{"formula": "YInO3", "sg": "P63cm", "case": "S substituting for O (site 3 of 4), 1 in 18", "xc": "SevenNet-0 (machine-learned potential)", "substitutional energy [eV]": 3.30}
{"formula": "Ba₂InTaO₆", "sg": "Fm3̄m", "case": "point defect Sc_Ba, 1 in 8", "xc": "SevenNet-l3i5+D3(BJ) (machine-learned potential)", "substitutional energy [eV]": 1.54}
{"formula": "HfZr4TiN6", "sg": "P3m1", "case": "O substituting for N (site 1 of 6), 1 in 18", "xc": "GGA-PBEsol", "substitutional energy [eV]": -1.53}
{"formula": "Nb2W2S5Se3", "sg": "P1", "case": "Te substituting for Se (site 3 of 3), 1 in 6", "xc": "HSE", "remark": "doubtful: it includes the strain energy of another functional's geometry", "substitutional energy [eV]": 0.78}
{"formula": "HgIn₂PbCl₄", "sg": "C2/m", "case": "point defect Cd_In, 1 in 6", "xc": "r²SCAN", "substitutional energy [eV]": 0.57}
{"formula": "HfZr₂TiSe₈", "sg": "P3m1", "case": "point defect Cl_Se (site 7 of 8), 1 in 32", "xc": "r2SCAN+D3(BJ)", "substitutional energy [eV]": -0.42}
{"formula": "AgBC4N4", "sg": "P-43m", "case": "As substituting for N, 1 in 16", "xc": "GGA-PBEsol", "substitutional energy [eV]": 2.39}
{"formula": "TaNbMo₂", "sg": "P4/mmm", "case": "point defect Zr_Ta, 1 in 8", "xc": "SevenNet-l3i5 (machine-learned potential)", "substitutional energy [eV]": 0.39}
{"formula": "ScRh₃Si₇", "sg": "R3̄c", "case": "point defect Ge_Si (8-fold site), 1 in 28", "xc": "HSE", "remark": "doubtful: it includes the strain energy of another functional's geometry", "substitutional energy [eV]": 0.44}
{"formula": "Rb₃PdF₅", "sg": "P4/mbm", "case": "point defect Cl_F (next to 4 Rb), 1 in 20", "xc": "GGA-PBEsol", "substitutional energy [eV]": 1.53}
{"formula": "La₂Rh₂Pd₄B", "sg": "P4/mmm", "case": "point defect Pt_Pd (13-fold site), 1 in 16", "xc": "PET-OMat-S (machine-learned potential)", "substitutional energy [eV]": -0.19}
{"formula": "GeBi₂Te₄", "sg": "R3̄m", "case": "point defect Co_Bi, 1 in 8", "xc": "r2SCAN+rVV10", "substitutional energy [eV]": 1.52}
{"formula": "BiSb3Se6", "sg": "P21/m", "case": "Cl substituting for Se (site 4 of 6), 1 in 24", "xc": "PET-OMAD-S (machine-learned potential)", "substitutional energy [eV]": -0.59}
{"formula": "ZnO", "sg": "F-43m", "case": "Mn substituting for Zn, 1 in 27", "xc": "GGA-PBEsol", "substitutional energy [eV]": 0.50}
{"formula": "D022 NbPd₃", "case": "point defect Al_Nb, 1 in 9", "xc": "r²SCAN", "substitutional energy [eV]": -0.67}
{"formula": "monoclinic LaNbO₄", "case": "point defect Au_Nb, 1 in 4", "xc": "MS1", "remark": "doubtful: the cells may differ in a second way, such as a distortion that only some of them made, so their differences needn't come from the stated change", "substitutional energy [eV]": 11.97}